First-principles data

crystal	system	functional	remark	E_B(Hf 4f7/2) (adsorbate-free surface E_vac = 0, calibrated to one experimental line) [eV]
F/a-HfO2 at 6.7 F atoms nm⁻²	surface Hf atom (bonded to 3 O and 3 F, and to C of the adsorbate; 2.7 Å below the adsorbate-free surface's top heavy atom) beside intact adsorbed CO, θ = 0.84 nm⁻²	PBEsol ΔSCF on r2SCAN+rVV10 geometries	its lab check passed, but had no case like this; one small patch, and a learned potential made the glass; the surface is metastable, as it has a lower form; its calibration, in a metal, may not carry over; less sure for a transition metal in a compound	22.28